oxygen vacancy near the a-Al2O3/a-InGaZn4O7 interface, 5.1 Å from interface 2 in a-Al2O3, coordinated by 3 Al
functional: HSE06
remark: one site in one model; this method missed its lab check
Fermi contact coupling of 27Al at the atom carrying the most spin, charge state +1: 669.2 MHz

the gas-phase dissociative ionization e⁻ + S(OH)(OEt) → S(OEt)⁺ + OH + 2 e⁻
functional: ωB97M-V//ωB97X-D3(BJ)
remark: not checked against measurements
0 K thermochemical threshold energy: 11.81 eV

Ru in place of one Si atom 4.2 Å below the Ru/Si-terminated CsCl-type RuSi(110) surface
functional: rev-vdW-DF2
remark: this method missed its lab check on pure metals
substitutional formation energy E_form (Ru supplied by solid ruthenium, Si removed to solid silicon): 2.91 eV

Ti solute at the Σ13 (510)/[001] symmetrical tilt grain boundary of bcc Mo, Mo substitutional site, 3.5 Å off the boundary plane, 1 solute/0.76 nm²
functional: r²SCAN
remark: this method missed its lab check
segregation energy relative to a substitutional site in bulk Mo (negative = favorable segregation): 0.04 eV

amorphous Ga-Zn oxide (Ga:Zn = 1:2), O atom (bonded to 1 Ga and 3 Zn; 3.27 Å from the defect) at an O vacancy holding one H (charge +1; as H on metal; the missing O was bonded to 4 Zn; nearest metals Zn at 1.8 Å, Zn at 2.0 Å, Zn at 2.5 Å, Zn at 3.0 Å and Ga at 3.0 Å)
functional: HSE06 on r²SCAN geometries
remark: such values missed their lab check; a learned potential made the glass
NQCC C_Q for ¹⁷O: 3.04 MHz

F at an interstitial site in amorphous In-Zn oxide (In:Zn = 2:1 at. ratio), fluoride when the charge is -1, with F bonds of 2.04 Å to Zn, 2.25 Å to In and 2.26 Å to a second Zn, Fermi level at the CB minimum, μ_F taken from ½F2
functional: HSE06 (relaxed in HSE06)
remark: a learned potential made the glass; not checked against measurements; one site in one model
formation energy in charge state -1: -2.76 eV

SiMe3(NHSiMe3) adsorbed on bare α-Al2O3(0001), coverage 0.73 per nm², intact
functional: RPBE-D3//r²SCAN+rVV10
remark: not checked against measurements
adsorption energy (negative if bound): -1.90 eV

unsupported (001) nanosheet comprising 6 cationic layers of orthorhombic Pca21-HfO2, polar direction [001], H2O taken up on top and bottom (4 each per 26 Å² cell), faces identified by the polarization of the freshly cut slab
functional: HSE06 on r²SCAN+rVV10 geometries
remark: not checked against measurements; the film left that phase as it relaxed, and what it became depends on the search
slab energy in excess of the bulk crystal and free H2O at 0 K, divided by the total area of both surfaces: -0.809 J/m²
formation energy relative to monoclinic P21/c bulk and gas-phase H2O at 0 K: -148.0 meV per cation

formation of the NHCl⁺/H⁻ ion pair in electron collisions with free NH2Cl molecules
functional: ωB97M-V//ωB97X-D3(BJ)
remark: not checked against measurements; a ground state's spin is unsure
0 K thermochemical threshold energy: 13.56 eV

reaction Sc(cyclo[CCHCHCHCH])CpCl* → ScCpCl* + cyclo[CCHCHCHCH]* on Al/Sc-terminated Al3Sc(111)
functional: harmonic transition-state theory on RPBE//rev-vdW-DF2
decadic logarithm of the forward rate coefficient in s⁻¹ at 200 °C: 7.4
decadic logarithm of the forward rate coefficient in s⁻¹ at 300 °C: 8.3
decadic logarithm of the forward rate coefficient in s⁻¹ at 400 °C: 9.0
common logarithm of the rate constant of the back reaction in s⁻¹ per site, at 300 °C and unit coverages: 7.6

non-crystalline In-Ga oxide of metal composition In:Ga = 1:5, O atom (bonded to 1 In and 2 Ga; 3.62 Å from the defect) at interstitial H (charge +1; as a hydroxyl; nearest metals Ga at 2.3 Å, Ga at 2.4 Å, Ga at 2.5 Å, In at 3.1 Å and In at 3.2 Å)
functional: r²SCAN
remark: such values missed their lab check; a learned potential made the glass
NQCC C_Q for ¹⁷O: 5.62 MHz
EFG tensor asymmetry: 0.64

zinc selenide ZnSe, Mg interstitial (Mg_i)
functional: DD-RSH-CAM + a hydrogenic model with r²SCAN's band mass
remark: a lower state may be missing; this method missed its lab check
ε(2+/+) − E_v: 3.00 eV
E_c − ε(2+/+): 0.08 eV
ε(+/0) − E_v: 3.06 eV
E_c − ε(+/0): 0.02 eV

amorphous In-Ga-Zn oxide (In:Ga:Zn = 3:1:1), In atom (bonded to 5 O; to 4 O without the defect; 3.33 Å from the defect) at interstitial H (charge -1; as H on metal; nearest metals Zn at 1.7 Å, In at 1.9 Å, In at 3.0 Å, In at 3.3 Å and Ga at 3.4 Å)
functional: HSE06 on r²SCAN geometries
remark: such values missed their lab check, which had only other elements; a learned potential made the glass; usually not the lowest form at this charge
¹¹⁵In C_Q: 274 MHz

Pd single atom on defective free-standing 1H-MoSe2 monolayer with a four-atom vacancy (1 Mo + 3 neighbouring Se) cut from the upper side, adatom site after deposition from below
functional: r²SCAN+rVV10
remark: this method missed its lab check
Δz from the sheet mid-plane (positive upward): -1.45 angstrom

reaction Rh(acac)3(g) + 9 Zn(C2H5)2(g) → Rh(s) + 9 Zn(g) + 45/2 C2H4(g) + 6 CO(g) + 21/2 H2(g), acac: acetylacetonate
functional: ωB97M-V with measured sublimation enthalpies
remark: this method missed its lab check
ΔH_rxn(298 K): 25.08 eV

H_i in a melt-quenched a-InGaZnO4 model, dT/dt = -3 K/ps during the quench, +1 charge, hydroxyl H on an O linked to Zn at 2.13 Å and In at 2.21, 2.49 Å, next O at 2.15 Å from H
functional: r²SCAN
remark: a learned potential made the glass; this method's wavenumbers just missed their lab check
harmonic O–H bond-stretching wavenumber: 3669 cm^-1
bond length d(O-H): 0.970 angstrom
q_Bader(H): 0.57 e

an isolated pair of neutral Mg and Ag atoms, lowest electronic state found, relative to the separate atoms
functional: scalar-relativistic ωB97M-V
remark: not checked against measurements
interaction energy ΔE_int at 0.2 Å: 10228.4 eV
interaction energy ΔE_int at 0.25 Å: 6278.3 eV
interaction energy ΔE_int at 0.3 Å: 4127.1 eV
interaction energy ΔE_int at 0.35 Å: 2874.6 eV
interaction energy ΔE_int at 0.4 Å: 2060.6 eV
interaction energy ΔE_int at 0.45 Å: 1485.2 eV

interstitial F at the coincidence interface of tetragonal MoSi2(110) with β-Si3N4(0001), A = 0.53 nm² per solute, coincidence lattice of 3:1 surface meshes, azimuthal rotation 29.9°, Si3N4 strained by 3.1% and 2.8%
functional: r²SCAN
remark: not checked against measurements; an idealized interface, with no sites tried inside the Si3N4; the fracture surfaces are metastable; includes a transfer of charge that parted faces wouldn't have
free-surface segregation energy from an interstitial site in bulk MoSi2 (negative if bound), solute on the Si3N4 fracture surface: -6.96 eV

adsorbed CH3C on the Ni-terminated (100) surface of δ-Ni2Si (axis setting b < a < c), slab cell with a surface area of 1.05 nm²
functional: RPBE//rev-vdW-DF2
remark: not checked against measurements; the surface itself rearranges
average formation energy per adsorbate at a coverage of 7.6 nm⁻², relative to gas-phase CH4 and H2: 3.21 eV
average formation energy per adsorbate at a coverage of 10.5 nm⁻², relative to gas-phase CH4 and H2: 3.71 eV

W self-diffusion along the Σ5 (310)[001] symmetric tilt grain boundary in bcc W
functional: r²SCAN
remark: this method missed its lab check
E_m(V_W) along [001]: 1.72 eV
E_m(V_W) along [1-30]: 2.03 eV
W self-interstitial E_m ∥ [001]: 0.11 eV
W self-interstitial E_m ∥ [1-30]: 0.79 eV

COOH(a) → CO(a) + OH(a) on the platinum (111) surface
functional: r²SCAN+rVV10//rev-vdW-DF2
remark: the same calculation in rev-vdW-DF2 missed its lab check
reaction barrier measured from the adsorbed reactant: 0.63 eV

a shorted capacitor of wurtzite GaN (0001) between Zr-ended ZrB2(0001) electrodes, 8 cation planes thick, AlB2-type ZrB2 strained to fit the film, abrupt single-domain model
functional: r²SCAN+rVV10
remark: not checked against measurements; carriers spilled into the film in r2SCAN+rVV10, so barriers and fields reflect a pinned band edge, not the interface
normal component of the zero-field polarization for the geometry of the film's central layers, measured from the centrosymmetric layered hexagonal structure: 137.9 μC/cm²
displacement field D in the middle of the film: 142.7 μC/cm²

orthorhombic antipolar HfO2 (space group No. 61, Pbca) containing cerium on 6.25% of its cation sites, coherent with the (111) plane of the polar phase at -2% biaxial strain, in its own most stable orientation, one SQS supercell (Hf30Ce2O64)
functional: PBEsol
remark: not checked against measurements
relative energy (polar Pca2_1 film = 0): -13.3 meV per formula unit

amorphous In-Ga-Zn oxide (In:Ga:Zn = 10:1:1), O atom (neighbours In at 2.11 Å (which has 5 O), In at 2.23 Å (6 O), In at 2.25 Å (5 O), In at 2.42 Å (5 O); 2.62 Å from the defect) at an O vacancy (charge 0; the missing O was bonded to 3 In; nearest metals In at 1.8 Å, In at 1.8 Å, In at 3.0 Å, In at 3.2 Å and In at 3.5 Å)
functional: r²SCAN with half a core hole
remark: such values missed their lab check; a learned potential made the glass
E_onset(with defect) − E_onset(without defect) for the same atom's O K-edge absorption: -0.60 eV
O K-edge XANES centroid shift (same atom, with defect minus without): -0.51 eV